HgZn4S4Se (space group #8), neutral vacancy on the S sublattice (site 2 of 4), 30-atom cell, from the pure elements by DFT (PBEsol) => ΔEf 1.00 eV
YSc5N6 (space group #123), neutral Y on the Sc site (site 3 of 3), 48-atom cell, from the pure elements by AM05 (remark: doubtful: it includes the strain energy of another functional's geometry) => ΔEf 0.61 eV